DFT results

1. Al1 Cs1 F6 Pd1 [Pnma, #62]: r2SCAN meta-GGA electrons per atom (filled shells, F 2p) 5.7, band centre from the valence band top (filled shells, F 2p) -4.17 eV
2. Cu3 Ni4 Zn2 [C2/m, #12]: r2SCAN meta-GGA electrons per atom (filled shells, Ni 3d) 9.0, band centre from the Fermi level (filled shells, Ni 3d) -1.56 eV, electrons per atom (filled shells, Cu 3d) 9.8, band centre from the Fermi level (filled shells, Cu 3d) -3.15 eV, electrons per atom (filled shells, Zn 3d) 10, band centre from the Fermi level (filled shells, Zn 3d) -7.42 eV
3. Hf1 Nb1 Sn1 [P4/nmm, #129]: r2SCAN meta-GGA electrons per atom (filled shells, Hf 5d) 3.1, band centre from the Fermi level (filled shells, Hf 5d) -1.93 eV, electrons per atom (filled shells, Nb 4d) 4.3, band centre from the Fermi level (filled shells, Nb 4d) -2.00 eV, electrons per atom (filled shells, Sn 5s) 1.2, band centre from the Fermi level (filled shells, Sn 5s) -8.38 eV
4. RbFeCrF6 [C2]: r2SCAN+U electrons per atom (filled shells, F 2p) 5.7, band centre from the valence band top (filled shells, F 2p) -5.14 eV